Computed values

With r²SCAN molecular dynamics, we obtain for the recoil ejection of AlCl from the surface of (111)-oriented aluminum with 3.6 × 10¹⁴ chlorine atoms/cm² added to its bare surface (kick along the outward normal to the group fragment of 1 Al and 1 Cl as a whole with ligands that it shared with its neighbours, which has 8 Al-Al and 1 Cl-Al bonds to the surface and whose Al lies 3.55 Å below the highest atom, 0.83 nm² cell at 0 K, one trajectory after a recoil of 4.001 eV) a rise of the fragment of 1 Al and 1 Cl (at 15.56 fs) of 0.54 Å, a rise of the fragment of 1 Al and 1 Cl (at 31.5 fs) of 1.05 Å, a rise of the fragment of 1 Al and 1 Cl (at 47.99 fs) of 1.52 Å, a rise of the fragment of 1 Al and 1 Cl (at 69.96 fs) of 2.05 Å, a rise of the fragment of 1 Al and 1 Cl (at 93.29 fs) of 2.52 Å and a rise of the fragment of 1 Al and 1 Cl (at 124.46 fs) of 3.03 Å.